| crystal | theory | remark | electronic energy change of the reaction, ΔE [eV] | ΔG<sub>rxn</sub> (200 °C, each gas at 1 bar) [eV] | ΔG<sub>rxn</sub> (300 °C, each gas at 1 bar) [eV] | ΔG<sub>rxn</sub> (400 °C, each gas at 1 bar) [eV] |
|---|---|---|---|---|---|---|
| reaction 3 RhCl(PF3)2(g) + 11/2 SiH4(g) → Rh3Si4(s) + 6 PF3(g) + 3/2 SiCl2(g) + 11 H2(g) | RPBE//rev-vdW-DF2 | this method missed its lab check, putting depositions too far uphill | -4.69 | -11.18 | -12.37 | -13.58 |